{"compound": "I4/mmm NbPd3(001)/I-4 Hg2GeSe4(001) junction", "method": "r2SCAN+rVV10", "remark": "this method failed a lab check: work of separation", "work of separation [J/m²]": 2.87}
{"compound": "interface between Rh(111) and ZrO2(111) (baddeleyite structure)", "method": "r2SCAN+rVV10", "remark": "this method failed a lab check: a work of adhesion's change between two substrates", "work of separation [J/m²]": 1.47, "work of adhesion (at most twice the metal's surface energy) [J/m²]": 1.47, "contact angle [degrees]": 117}
{"compound": "ZrC/Ge(100) interface", "method": "r2SCAN with HSE06 band edges", "remark": "this method failed its lab check", "electron barrier [eV]": 0.36, "hole barrier [eV]": 0.29}
{"compound": "Pnma GaO2H(100)/P2_13 FeSi(100) junction", "method": "r2SCAN+rVV10", "work of separation [J/m²]": 1.01, "shortest distance across [Å]": 1.95, "interface dipole [eV]": -0.34}
{"compound": "ZrSi/Si(111) interface, with Be segregation", "method": "r²SCAN", "interface energy [J/m²]": 0.90}
{"compound": "P-3m1 CaZn2As2(0001)/I-42d CuBSe2(110) junction", "method": "r2SCAN+rVV10", "work of separation [J/m²]": 0.41, "shortest distance across [Å]": 2.42, "interface dipole [eV]": 0.15}
{"compound": "F-43m ZnTe(110) with an I4/mcm Nb5Ge3(110) overlayer", "method": "r2SCAN+rVV10 with HSE06 band edges", "remark": "this method failed a lab check: a barrier's change between two metals on one substrate", "electron barrier [eV]": 0.97, "hole barrier [eV]": 1.07}
{"compound": "crystalline Ta3TiC4 gate electrode on amorphous HfO2", "method": "r2SCAN with HSE06 band edges", "remark": "a learned potential made the glass; doubtful", "hole barrier [eV]": 4.016}
{"compound": "I4/mcm Mo5Ge3(110)/Aea2 Si2CN4(100) junction", "method": "r2SCAN+rVV10", "remark": "this method failed a lab check: work of separation", "work of separation [J/m²]": 2.27}
{"compound": "P6_3/mmc Dy(0001)/I4_1/amd HfSiO4(100) junction", "method": "r2SCAN+rVV10", "shortest distance across [Å]": 2.33, "interface dipole [eV]": -0.15}
{"compound": "interface between CoAl(110) and CaZrO3(001) (orthorhombic perovskite type)", "method": "r2SCAN+rVV10 with HSE06 band edges", "electron barrier [eV]": 1.86}
{"compound": "Pb/AlGaSb2(110) interface", "method": "r²SCAN", "interface energy [J/m²]": 0.49}